Simulation summary

When MoO2Cl2 adsorbed on a full inhibitor layer of 1-octanethiol (bound by OctSH → C8H17S* + ½ H2; 5.9 per nm²), less one molecule per cell, on clean (110) surface of molybdenum (simulation cell cross-section 1.54 nm²) is calculated with r²SCAN+rVV10 (remark: not checked against measurements; it binds more strongly between the inhibitors; the adsorbed precursor has a lower state, perhaps behind a barrier; the reference layer relaxed to a lower form), the E$_{ads}$ of the molecule (negative = bound) is -0.81 eV.
We ran rev-vdW-DF2//r²SCAN+rVV10 on hydridodimethylaluminium adsorbed on a full inhibitor layer of aniline (bound by aniline → C6H6N* + ½ H2; 4.5 per nm²) on bare TiN(100) (1.78 nm² cell) (remark: not checked against measurements) and found that its E$_{ads}$ of the molecule (negative = bound) is -0.46 eV.
When Mo(CO)6 adsorbed on rutile SnO$_{2}$(110) with 4.7 nm⁻² terminal OH and 4.7 nm⁻² bridging OH (simulation cell cross-section 1.29 nm²) is calculated with r²SCAN+rVV10 (remark: not checked against measurements; sensitive to the slab's thickness), the E$_{ads}$ of the molecule (negative = bound) is -0.45 eV.
We ran rev-vdW-DF2//r²SCAN+rVV10 on Hf(NO3)4 adsorbed on a full inhibitor layer of acetic acid (bound by AcOH + OH* → C2H3O2* + H2O; 6.7 per nm²) on a-HfO$_{2}$ slab with 6.7 surface OH per nm² (simulation cell cross-section 1.19 nm²) (remark: not checked against measurements; one patch of a glass that a learned potential made) and found that its E$_{ads}$ of the molecule (negative = bound) is -1.51 eV.
When MoO2Cl2 adsorbed on a full inhibitor layer of (dimethylamino)dimethyl(3,3,3-trifluoropropyl)silane (bound by SiMe2(C2H4CF3)(NMe2) + H* → SiC5H10F3* + C2H7N; 2.1 per nm²) on a-SiO$_{2}$ slab with 4.1 surface OH per nm² (simulation cell cross-section 1.45 nm²) is calculated with ωB97M-V//r²SCAN+rVV10 (remark: not checked against measurements; one patch of a glass that a learned potential made; the slab has a lower form), the E$_{ads}$ of the molecule (negative = bound) is -0.54 eV.
When dicarbonyl(methylcyclopentadienyl)(nitrosyl)molybdenum adsorbed on a-Ta$_{2}$O$_{5}$ slab with 4.7 surface OH per nm² (simulation cell cross-section 1.27 nm²) is calculated with HSE06-D3(BJ)//r²SCAN+rVV10 (remark: not checked against measurements; one patch of a glass that a learned potential made; the slab has a lower form), the E$_{ads}$ of the molecule (negative = bound) is -1.53 eV.
When dicobalt hexacarbonyl tert-butylacetylene adsorbed on clean (0001) surface of cobalt (simulation cell cross-section 1.47 nm²) is calculated with RPBE//r²SCAN+rVV10 (remark: not checked against measurements), the E$_{ads}$ of the molecule (negative = bound) is -0.64 eV.
When bis(acetylacetonato)dicarbonylruthenium adsorbed on a full inhibitor layer of acetic acid (bound by AcOH → C2H3O2* + ½ H2; 7.6 per nm²), less one molecule per cell, on clean (0001) surface of ruthenium (simulation cell cross-section 1.57 nm²) is calculated with rev-vdW-DF2//r²SCAN+rVV10 (remark: not checked against measurements), the E$_{ads}$ of the molecule (negative = bound) is -0.75 eV.
We ran ωB97M-V//r²SCAN+rVV10 on tricarbonyl(trimethylenemethane)ruthenium adsorbed on a full inhibitor layer of ethanol (bound by EtOH + OH* → C2H5O* + H2O; 4.5 per nm²) on hydroxylated m-ZrO$_{2}$(-111) surface (4.5 bridging OH/nm²) (simulation cell cross-section 1.33 nm²) (remark: not checked against measurements) and found that its E$_{ads}$ of the molecule (negative = bound) is -0.61 eV.
When H2 adsorbed on amorphous Al2O3 with 7.2 OH per nm², carrying the product of O-H* + Ru(EtCp)(dmpd) → O-Ru(EtCp)* + Hdmpd (1.11 nm² cell) is calculated with ωB97M-V//r²SCAN+rVV10 (remark: not checked against measurements; a bond of the adsorbed molecule is much longer than in the gas; one patch of a glass that a learned potential made; the slab has a lower form), the E$_{ads}$ of the molecule (negative = bound) is -0.21 eV.
When HfCl4 adsorbed on a full inhibitor layer of FC6H4NH2 (bound by FC6H4NH2 → C6H5NF* + ½ H2; 5.4 per nm²) on bare Cu(111) (1.48 nm² cell) is calculated with optB88-vdW//r²SCAN+rVV10 (remark: not checked against measurements), the E$_{ads}$ of the molecule (negative = bound) is -0.56 eV.
When MoCl5 adsorbed on a full inhibitor layer of acetic acid (bound by AcOH + OH* → C2H3O2* + H2O; 4.1 per nm²), less one molecule per cell, on native oxide of molybdenum, modeled as amorphous MoO$_{3}$ with 4.1 OH per nm² (simulation cell cross-section 1.46 nm²) is calculated with optB88-vdW//r²SCAN+rVV10 (remark: not checked against measurements; a structure isn't fully relaxed; one patch of a glass that a learned potential made; the reference layer relaxed to a lower form), the E$_{ads}$ of the molecule (negative = bound) is -1.10 eV.
We ran HSE06-D3(BJ)//r²SCAN+rVV10 on RuO4 adsorbed on H-terminated Si$_{0.5}$Ge$_{0.5}$(100)-(2×1) (one H per dimer atom) (simulation cell cross-section 1.22 nm²) (remark: not checked against measurements; a lower, reacted state exists; one random arrangement of the alloy) and found that its E$_{ads}$ of the molecule (negative = bound) is -0.40 eV.
We ran r²SCAN+rVV10 on H2 adsorbed on Cu2O(100) with 5.6 bridging OH per nm² (a model of copper's native oxide), carrying the product of O-H* + Ru(acac)2(CO)2 → O-Ru(acac)(CO)2* + Hacac (simulation cell cross-section 1.43 nm²) (remark: not checked against measurements; the precursor's own reaction is doubtful; the reference surface relaxed to a lower form) and found that its E$_{ads}$ of the molecule (negative = bound) is -0.43 eV.
When H2O adsorbed on a full inhibitor layer of butanoic acid (bound by nPrCOOH → C4H7O* + O* + ½ H2; 4.0 per nm²) on clean (110) surface of tungsten (simulation cell cross-section 1.48 nm²) is calculated with rev-vdW-DF2//r²SCAN+rVV10 (remark: r2SCAN+rVV10 missed its lab check on layers' densities and losses), the E$_{ads}$ of the molecule (negative = bound) is -0.39 eV.
When tricarbonyl(2,3-dimethylbutadiene)ruthenium adsorbed on hydroxylated wurtzite ZnO(0001) (5.6 bridging OH/nm²) (simulation cell cross-section 1.08 nm²) is calculated with ωB97M-V//r²SCAN+rVV10 (remark: not checked against measurements; a lower, reacted state exists; the polar slab has an unscreened field), the E$_{ads}$ of the molecule (negative = bound) is -0.84 eV.
We ran rev-vdW-DF2//r²SCAN+rVV10 on H2 adsorbed on a full inhibitor layer of butylphosphonic acid (bound by BuPO3H2 + H* → PC4H10O3* + H2; 5.1 per nm²) on Si(100)-(2×1):H with one H per dimer atom (simulation cell cross-section 1.18 nm²) (remark: r2SCAN+rVV10 missed its lab check on layers' densities and losses) and found that its E$_{ads}$ of the molecule (negative = bound) is -0.06 eV.
We ran rev-vdW-DF2//r²SCAN+rVV10 on tetrakis(dimethylamido)hafnium adsorbed on Ge(100)-(2×1):H with one H per dimer atom (simulation cell cross-section 1.28 nm²) (remark: not checked against measurements) and found that its E$_{ads}$ of the molecule (negative = bound) is -0.60 eV.
We ran optB88-vdW//r²SCAN+rVV10 on H2 adsorbed on a full inhibitor layer of butanethiol (bound by BuSH → C4H9S* + ½ H2; 5.4 per nm²) on clean (111) surface of platinum (simulation cell cross-section 1.67 nm²) (remark: r2SCAN+rVV10 missed its lab check on layers' densities and losses; the reference surface relaxed to a lower form) and found that its E$_{ads}$ of the molecule (negative = bound) is -0.05 eV.
We ran optB88-vdW//r²SCAN+rVV10 on H2 adsorbed on AlN(0001), with NH2 on three in four of the top Al atoms and NH3 on the rest, carrying the product of N-H* + Ru(dmpd)2 → N-Ru(dmpd)* + Hdmpd (simulation cell cross-section 1.00 nm²) (remark: not checked against measurements; the polar slab has an unscreened field; the precursor's own reaction is doubtful; the reference surface relaxed to a lower form) and found that its E$_{ads}$ of the molecule (negative = bound) is -0.11 eV.
We ran r²SCAN+rVV10 on MoO2Cl2 adsorbed on a full inhibitor layer of (dimethylamino)trimethylsilane (bound by SiMe3(NMe2) → SiC4H12N* + CH3*; 1.1 per nm²) on pristine W-terminated WC(0001) surface (simulation cell cross-section 0.88 nm²) (remark: not checked against measurements) and found that its E$_{ads}$ of the molecule (negative = bound) is -3.73 eV.
When H2 adsorbed on a full inhibitor layer of acetylacetone (enol) (bound by Hacac + OH* → C5H7O2* + H2O; 2.5 per nm²) on disordered RuO$_{2}$ on Ru(0001) with an OH density of 3.8 nm⁻² (ruthenium native-oxide model) (simulation cell cross-section 1.57 nm²) is calculated with RPBE//r²SCAN+rVV10 (remark: r2SCAN+rVV10 missed its lab check on layers' densities and losses; its electronic state is in doubt; one patch of a glass that a learned potential made), the E$_{ads}$ of the molecule (negative = bound) is 0.08 eV.
When tricarbonyl(trimethylenemethane)ruthenium adsorbed on a full inhibitor layer of phenol (bound by phenol → C6H5O* + H*; 1.7 per nm²) on amorphous Si$_{3}$N$_{4}$ with 4.3×10¹⁴ cm⁻² NH$_{2}$ and 4.3×10¹⁴ cm⁻² NH (simulation cell cross-section 1.16 nm²) is calculated with r²SCAN+rVV10 (remark: not checked against measurements; one patch of a glass that a learned potential made; the slab has a lower form), the E$_{ads}$ of the molecule (negative = bound) is -0.76 eV.
When tricarbonyl(trimethylenemethane)ruthenium adsorbed on a full inhibitor layer of aniline (bound by aniline → C6H6N* + ½ H2; 3.0 per nm²) on clean (111) surface of rhodium (simulation cell cross-section 0.99 nm²) is calculated with optB88-vdW//r²SCAN+rVV10 (remark: not checked against measurements; its electronic state is in doubt; r2SCAN+rVV10's magnetism here may be an artefact), the E$_{ads}$ of the molecule (negative = bound) is -0.91 eV.